DFT results

We ran r2SCAN on MnFe2Ir (P4/mmm) and found that its colour parameter L* is 85, its CIE 1976 a* coordinate is 0.00, its CIELAB b* is 0.00 and its chroma in the CIE L*a*b* colour space is 1. When NbZn₂ (No. 194) is calculated with r2SCAN, the colour parameter L* is 78, the CIE 1976 a* coordinate is 0.00, the CIELAB b* is 6 and the chroma in the CIE L*a*b* colour space is 6. We ran r2SCAN on TiIrGa₂ (No. 63) and found that its colour parameter L* is 76, its CIE 1976 a* coordinate is 6, its CIELAB b* is 0.00 and its chroma in the CIE L*a*b* colour space is 6. When Er2Ni2Ga (Immm) is calculated with r2SCAN, the colour parameter L* is 78, the CIE 1976 a* coordinate is -1, the CIELAB b* is 1 and the chroma in the CIE L*a*b* colour space is 2. When FeRu (No. 123) is calculated with r2SCAN, the colour parameter L* is 83, the CIE 1976 a* coordinate is 1, the CIELAB b* is 0.00 and the chroma in the CIE L*a*b* colour space is 1. When Ca₃MgAl₈ (No. 160) is calculated with r2SCAN, the colour parameter L* is 82, the CIE 1976 a* coordinate is 1, the CIELAB b* is -3 and the chroma in the CIE L*a*b* colour space is 3. We ran r2SCAN on CaMg₅Ga₂ (No. 71) and found that its colour parameter L* is 85, its CIE 1976 a* coordinate is 1, its CIELAB b* is -1 and its chroma in the CIE L*a*b* colour space is 2. We ran r2SCAN on SrMg₂PtIn (No. 107) and found that its colour parameter L* is 85, its CIE 1976 a* coordinate is 0.00, its CIELAB b* is 11 and its chroma in the CIE L*a*b* colour space is 11. We ran r2SCAN on MgPd₂Cu₂ (No. 12) and found that its colour parameter L* is 81, its CIE 1976 a* coordinate is 0.00, its CIELAB b* is 4 and its chroma in the CIE L*a*b* colour space is 4. We ran r2SCAN on BaMg₃In₂ (No. 12) and found that its colour parameter L* is 81, its CIE 1976 a* coordinate is 3, its CIELAB b* is -4 and its chroma in the CIE L*a*b* colour space is 5. When Ti₂WGa₂ (No. 127) is calculated with r2SCAN, the colour parameter L* is 75, the CIE 1976 a* coordinate is 0.00, the CIELAB b* is 0.00 and the chroma in the CIE L*a*b* colour space is 0.00. When YScAg₆ (No. 12) is calculated with r2SCAN, the colour parameter L* is 76, the CIE 1976 a* coordinate is 3, the CIELAB b* is 8 and the chroma in the CIE L*a*b* colour space is 9.